First-principles data

Formula & Space group & Theory & Remark & Excess enthalpy over a mechanical mixture of R-3m NiCu2Sn4 and R-3m NiCu2Sb4 [meV/atom] \\
\hline
Cu4 Ni2 Sb7 Sn1 & Pm & DFT (PBEsol) & doubtful: the cell and its end members may not have kept one structure & 45.26 \\